Compound  Space group  Case  Method  Remark  Result
Si  Fd-3m  ordered alloy with B on 1 of 16 Si sites, neutral Si15B cell of symmetry F-43m, in shear on (111) along [11-2], other stresses relaxed  PBEsol  not checked against measurements; earlier instabilities weren't tested  ideal shear strength (first peak of the true stress) 6.91 GPa; engineering shear strain at the peak stress 28 %; change in the ideal shear strength from the pure host's 3.2 %
tungsten disilicide  #139  C11b structure, in shear on (010) along [100], other stresses relaxed  RPBE  the same calculation in r2SCAN missed its lab check; in r2SCAN an instability sets in before the peak  ideal shear strength (first peak of the true stress) 33.7 GPa